Q: What does r²SCAN+rVV10 give for barium disulfide [I4/mcm]?
A: The average Bader volume of Ba is 26.3 Å^3 and the average Bader volume of S is 27.7 Å^3.